Calculated properties

Compound	System	Theory	Remark	I_IR lost per cell (one line of equal height) [km/mol]
α-cristobalite SiO2(101) with 4.9 single silanols per nm²	loss peak (mostly the Si-O stretch of O bonded to Hf and Si) in the infrared difference spectrum (after less before, reacting groups only, field normal to the surface, 20 cm-1 line width) of the step O-Hf(NEtMe)(OH)2* + H2O → O-Hf(OH)3* + HNEtMe (earlier: Hf(NEtMe)4 binds at O-H and loses NEtMe as HNEtMe, then H2O replaces the grafted group's NEtMe with OH, releasing HNEtMe (twice)), 1.6 nm² cell	r2SCAN+rVV10	not checked against measurements; the product may have lower forms	140